DFT results

- Mo2Ta2CN (Imm2): HSE06 hybrid DFT N(E) within ~0.2 eV of EF 0.365 states/eV per atom
- Al3AsSb2 (I-4m2), -3.6% (001) biaxial strain, out-of-plane dimension fixed: HSE06 hybrid DFT calculated min. direct gap 1.640 eV
- BaTiIrIn (F-43m): N12 (remark: without LO-TO splitting) top zone-centre optical mode 164 cm⁻¹
- InTa3 (Cmmm): SCAN+rVV10 N(E) within ~0.2 eV of EF 0.879 states/eV per atom, average vF 4.300 10⁵ m/s, relative energy vs. the P4/mmm polymorph 55.54 meV/atom